First-principles data

We ran PBE+D3(BJ) on α-cesium lead iodide and found that its Poisson's ratio (Hill average) is 0.300, its longitudinal speed of sound in a polycrystal is 2.455 km/s, its transverse speed of sound in a polycrystal is 1.312 km/s and its elastic Debye temperature is 117.7 K.